r2SCAN with HSE06 band edges gives a Na-on-Er antisite defect in NaErO2 (C2/c) (Wyckoff 4e, x = 0, y = 0.31, z = 0.25) (remark: further charges may be stable; 4f levels left out) a charge-state transition level (−/2−) referenced to the VBM of 1.60 eV and a charge-state transition level (−/2−) under the CBM of 4.27 eV.